Calculated properties

compound	symmetry	system	method	remark	result
Rh(cod)Cp adsorbed on Rh(211) precovered with 11.2 H per nm²	-	1.78 nm² cell, cod: 1,5-cyclooctadiene	RPBE//rev-vdW-DF2	the same calculation in rev-vdW-DF2 missed its lab check on clean surfaces	formation energy (against Rh(cod)Cp(g)) 0.47 eV; change in adsorption energy from the clean surface (positive if weaker) 0.29 eV
OH-terminated α-cristobalite SiO2(101), 4.9 single SiOH/nm²	-	reaction O-H* + Co(iPr-amd)2 → O-Co(iPr-amd)* + HiPr-amd (first ligand exchange; iPr-amd = N,N'-diisopropylacetamidinato), A = 1.63 nm² per surface cell	r2SCAN+rVV10	-	zero-point correction to the transition-state energy (relative to the separated reactants) -0.02 eV; zero-point correction to the reaction energy (from the separated reactants to the separated products) 0.04 eV
non-crystalline In2O3	-	O atom (bonded to 4 In at 2.14 to 2.21 Å), melt-quench model no. 7, without defects	r2SCAN meta-GGA	such values missed their lab check; a learned potential made the glass	quadrupole coupling C_Q of ¹⁷O 1.48 MHz; field-gradient asymmetry η 0.48
hexagonal La2O3	P-3m1	F on O's site next to a vacancy of La, charge -3, spin 1/2, on the O site with 4 La at a mean 2.39 Å, about Cs symmetry, nucleus: La with 7 O at 2.32 to 2.72 Å, 6.75 Å from the atom with the most spin	DD-PBE0 on HSE06 geometries	hardly checked against measurements for such a metal; the orbital term is left out, and may be large; the isotropic part lacks core polarization	isotropic ¹³⁹La hyperfine coupling a 17.0 MHz; axial ¹³⁹La hyperfine coupling b (A∥ = a + 2b) -0.33 MHz
glassy TiO2	-	reaction Ti-O + H2S → Ti-SH + H-O of one molecule with one Ti-O bond, for one representative 1.94 Å Ti–O bond, attacked Ti coordinated by 6 O, leaving O by 3 Ti, at 113° and 134° to the breaking bond	r2SCAN+rVV10	a learned potential made the glass	computed gap of the cell at Γ (before the molecule comes) 3.00 eV
H interstitial (H_i) near the interface, o-Hf0.5Zr0.5O2(100) on a-Al2O3	-	depth 6.5 Å in o-Hf0.5Zr0.5O2 (from interface 1), 1 O neighbours at q = +1, 1 Hf + 1 Zr neighbours at q = -1	HSE06 hybrid DFT	one site in one model; its depth differs with its charge; this method missed its lab check	transition level above valence band of orthorhombic Hf0.5Zr0.5O2 (+1/-1) 4.03 eV; transition level below conduction band of orthorhombic Hf0.5Zr0.5O2 (+1/-1) 1.54 eV; transition level above valence band of amorphous Al2O3 (+1/-1) 3.83 eV; transition level below conduction band of amorphous Al2O3 (+1/-1) 1.61 eV
β-Si3N4(0001) with 6.0 NH2 and 6.0 NH per nm²	-	reaction N-Ti(NH2)2(NMe2)* + NH3 → N-Ti(NH2)3* + HNMe2 (co-reactant's ligand exchange; following N-H* + Ti(NMe2)4 → N-Ti(NMe2)3* + HNMe2 and then N-Ti(NMe2)3* + NH3 → N-Ti(NH2)(NMe2)2* + HNMe2 and then N-Ti(NH2)(NMe2)2* + NH3 → N-Ti(NH2)2(NMe2)* + HNMe2; the grafted Ti is bonded to one NH of the surface), 1.50 nm² cell	transition-state theory on HSE06-D3(BJ)//r2SCAN+rVV10 with a ωB97M-V cluster correction	r2SCAN+rVV10 missed its lab check on barriers	log10 of the rate constant of crossing the barrier in s⁻¹ (from the adsorbed state, 300 °C) 4.7; log10 of the rate constant of crossing the barrier in s⁻¹ (from the adsorbed state, 400 °C) 6.0
α-Al2O3	R-3c	Ca on Al's site next to Mg on Al's site, in its lowest form at each charge	r2SCAN meta-GGA	not checked against measurements	relaxation volume (charge 0) 18.0 Å³; slope of the formation energy with tensile biaxial strain in the (001) plane (charge 0) -479 meV/%; slope of the formation energy with tensile strain under uniaxial stress along [100] (charge 0, minimum over orientations) -228 meV/%; slope of the formation energy with tensile strain under uniaxial stress along [100] (charge 0, maximum over orientations) -122 meV/%
Si2H6* on NbSi2(10-12) (Si-terminated) with 16.3 F per nm² pre-adsorbed	-	in-plane cell area 1.53 nm²	RPBE//rev-vdW-DF2	the same calculation in rev-vdW-DF2 missed its lab check on clean surfaces; the surface itself rearranges; it may split as it lands; the layer has a lower arrangement that the search missed; may include a further rebuilding of the surface	adsorption energy (negative if bound) 0.18 eV
HfO2 (amorphous, 6.7 surface OH per nm²)	-	Si atom (bonded to 2 F, and to O of the surface) of intact adsorbed SiF2, surface coverage 0.84 nm⁻²	PBEsol ΔSCF on r2SCAN+rVV10 geometries	its lab check passed, but had no case like this; one small patch, and a learned potential made the glass	core-level Si 2p3/2 binding energy (from the vacuum level of the adsorbate-free surface, calibrated to one measured line) 106.64 eV
(10-10) face of AlN with all outermost Al singly NH2-terminated and all outermost N singly H-terminated	-	reaction N-AlEt2* + NH2 → N-AlEt(CH2CH2)* + NH3 (hydrogen abstraction by a radical; following N-H* + AlEt3 → N-AlEt2* + C2H6; the grafted Al is bonded to one N and one NH2 of the surface), in-plane supercell area of 0.93 nm²	HSE06-D3(BJ)//r2SCAN+rVV10	not checked against measurements	reaction energy (from the separated reactants to the separated products) -0.65 eV; reaction energy (from the separated reactants to the adsorbed products, before desorption) -1.09 eV; desorption energy of the gaseous product 0.44 eV
beta-Ga2O3	C2/m	C on O's site next to interstitial Li, charge 0, spin 1/2, on the O site with 4 Ga at a mean 2.01 Å, about C1 symmetry, nucleus: O with 4 Ga at 1.87 to 2.12 Å, 3.09 Å from the atom with the most spin	r2SCAN on HSE06 geometries	this charge is never the stable one; in a test radical the isotropic part was over 25% off the all-electron value	isotropic ¹⁷O hyperfine coupling a -19.3 MHz; axial ¹⁷O hyperfine coupling b (A∥ = a + 2b) -6.92 MHz
Si2N2O	Cmc21	Mn on Si's site, charge -2, spin 5/2, about C1 symmetry, nucleus: Si with 3 N at 1.64 to 1.75 Å and 1 O at 1.65 Å, 3.01 Å from the atom with the most spin, mean of 2 alike	r2SCAN on HSE06 geometries	the isotropic part lacks core polarization	isotropic ²⁹Si hyperfine coupling a -3.35 MHz; axial ²⁹Si hyperfine coupling b (A∥ = a + 2b) -0.48 MHz
Ga substituting for As near the interface of Al2O3 on In0.5Ga0.5As(110)	-	d = 3.1 Å from interface 1 on the In0.5Ga0.5As side, upper In0.5Ga0.5As (110) face contacting Al2O3, 2×Ga + 2×In coordination	TASK	one site in one model; the same calculation in HSE06 missed its lab check	transition level above valence band of In0.5Ga0.5As (0/-2) 0.73 eV
heavily cadmium-doped AlAs (F-43m, 1.4×10²¹ dopant atoms/cm³ on 6.25% of the aluminum sites)	-	neutral dopants on a regular lattice, r2SCAN cell of the dopant-free crystal, SOC off	TASK on r2SCAN geometries	not checked against measurements	shift on doping of the lowest level into which the valence band edge splits -0.551 eV; spectral weight of the lowest level into which the valence band edge splits 16 %; shift on doping of the second-lowest level into which the valence band edge splits 0.222 eV; spectral weight of the second-lowest level into which the valence band edge splits 81 %
ordered Ga0.875Al0.125As	F-43m, no. 216	B at the As position (B_As), ordered alloy, 16e, Ga×4 at 2.46 Å on average	r2SCAN with HSE06 band edges	a further charge may be stable	highest stable charge 0.00 e; lowest stable charge -2 e